Computed values

DFT (r2SCAN) gives the (010) Pt₃PbSb₂ surface [Cmcm] (remark: on (010), nearest to Pt) a barrier to splitting gaseous H2S in r2SCAN of 0.33 eV, a barrier to splitting adsorbed H2S in r2SCAN of 0.47 eV and a transition-state energy for splitting H2S in r2SCAN of 0.33 eV.
DFT (r2SCAN) predicts that the (202̄1) NiAs-type NiSb surface (remark: on (20−21), next to Ni) has a barrier to splitting gaseous H2S in r2SCAN of 0.13 eV, a barrier to splitting adsorbed H2S in r2SCAN of 0.56 eV and a transition-state energy for splitting H2S in r2SCAN of 0.13 eV.
DFT (r2SCAN) predicts that the (51-1) surface of MnPd8Cu2 [C2/m] (remark: on (51−1), with the saddle 0.64 eV below the gas) has a barrier to splitting gaseous H2S in r2SCAN of 0.00 eV.